First-principles data

[r2SCAN] (01-12) anti-CdI2-type CTa2 surface: γ_surf = 3.15 J m⁻²
[r2SCAN] (310) Ag2GeS2Se surface (Cc): γ_surf = 0.31 J m⁻²